Calculated properties

t-PbTi₀.₆₆₇Zr₀.₃₃₃O₃, 180° domain wall, (100) wall plane, a random 180-site arrangement, no configurational averaging by PBEsol on r2SCAN+rVV10 geometries (remark: not checked against measurements; the walls aren't all flat; the path didn't fully converge) → mean barrier for the wall to move one step, held flat 50 mJ/m²
180° domain wall on the (10-10) plane in wurtzite Al₀.₇₉₆B₀.₂₀₄N, zigzag inversion domain boundary (IDB*), single random configuration of 216 sites by r2SCAN on r2SCAN+rVV10 geometries (remark: not checked against measurements; the path didn't fully converge) → mean barrier for the wall to move one step, held flat 440 mJ/m²
the 180° domain wall on (10-10) in wurtzite Al0.833Mg0.083Hf0.083N, the zigzag inversion boundary IDB*, one random arrangement of 216 sites by HSE06 on r2SCAN+rVV10 geometries (remark: not checked against measurements; the path didn't fully converge) → mean barrier for the wall to move one step, held flat 351 mJ/m²
the 180° domain wall on (11-20) in wurtzite Al0.667Yb0.333N, the armchair inversion boundary, one random arrangement of 240 sites by r2SCAN on r2SCAN+rVV10 geometries (remark: not checked against measurements; the path didn't fully converge) → mean barrier for the wall to move one step, held flat 166 mJ/m²
the 180° domain wall on (10-10) in wurtzite Al0.574Mg0.213Zr0.213N, the zigzag inversion boundary IDB*, one random arrangement of 216 sites by HSE06 on r2SCAN+rVV10 geometries (remark: not checked against measurements; the path didn't fully converge) → mean barrier for the wall to move one step, held flat 223 mJ/m²